Computed values

Within r2SCAN+rVV10, a sheet of Sc2CF2 (space group P-3m1) (1 layer) is found to have an electron affinity of 3.83 eV. Within MS-B86bl, the (110) facet of KCsSiH6 (space group No. 216) (11.4 Å thick) is found to have an electron affinity of 1.42 eV. The (100) facet of AlInSrTe4 (space group No. 125) (8.2 Å thick) was studied in HSE12, where its electron affinity equals 3.74 eV. Within HSE06, the (110) surface of BeCdSe2 (space group I-42d) (6.0 Å film) is found to have an electron affinity of 3.37 eV. The (100) facet of AlInS2 (space group No. 5) (10.0 Å thick) was studied in r²SCAN, where its electron affinity equals 3.16 eV. A neutral vacant O site (VO) in a sheet of Pb2CaO2Cl2 (supercell of 35 atoms) was studied in HSE06, where its electron affinity equals 2.86 eV. Within PBEsol, the (010) facet of Cu2Cs2SSe (space group No. 38) (5.4 Å thick) is found to have an electron affinity of 0.89 eV. In experiments on CdS (P63mc), the electron affinity is 432 kJ/mol, or 4.48 eV (300 K). Within PBEsol, the (11-20) facet of CdS (space group No. 160) (6.2 Å thick) is found to have an electron affinity of 4.09 eV. Within HSEsol+SOC, the (100) facet of anti-K2NiF4-type K4OBr2 (5.1 Å thick) is found to have an electron affinity of 1.20 eV. The (010) surface of BeZnTe2 (space group Cm) (8.2 Å film) was studied in HSE06, where its electron affinity equals 3.05 eV. A sheet of HfW2O8 (space group P-3m1) (2 layers) was studied in rVV10, where its electron affinity equals 5.34 eV. The (100) facet of Ga2CaSiN4 (space group No. 121) (12.3 Å thick) was studied in LDA, where its electron affinity equals 5.15 eV. A two-dimensional crystal of Sn2ZrS6 (space group No. 162) (3L) was studied in HSE06+D3, where its electron affinity equals 5.66 eV. Within HSEsol+SOC, a (11-20) slab of CuMgAs (ca. 8 Å thick, in the ordered crystal's own setting) (remark: doubtful: this k-mesh is coarse for a metal) is found to have an electron affinity of 4.03 eV. Within HSE06, the (10-10) surface of Pb4Cd2Se5Te (space group P-3m1) (3.7 Å film) is found to have an electron affinity of 3.65 eV. Within HSEsol, a (10-10) film of Li3LaAs2 (about 11 Å thick, with Cu for the outermost Li) is found to have an electron affinity of 4.46 eV. Within HSE06, the (100) facet of ZnCdO2 (space group No. 33) (11.8 Å thick) is found to have an electron affinity of 4.51 eV. Within OFR2, a two-dimensional crystal of PtSnTiS6 (space group No. 8) (2L) (remark: doubtful) is found to have an electron affinity of 5.09 eV. The (010) facet of Zn2Ag2TeO6 (space group No. 12) (9.2 Å thick) was studied in r2SCAN+D3(BJ), where its electron affinity equals 4.02 eV. The (010) facet of InHgCuTe3 (space group No. 8) (11.1 Å thick) was studied in HSE06, where its electron affinity equals 3.90 eV. Within HSE06, the (110) facet of RbPS3 (space group No. 71) (16.1 Å thick) is found to have an electron affinity of 2.84 eV. Within LDA, the (001) facet of InKS (space group No. 63) (9.0 Å thick) is found to have an electron affinity of 2.82 eV. Within N12-SX, the (010) facet of CaO2 (space group No. 33) (5.4 Å thick) is found to have an electron affinity of 1.13 eV. The (100) facet of HfCu2S3 (space group No. 11) (6.0 Å thick) was studied in rev-vdW-DF2, where its electron affinity equals 4.28 eV.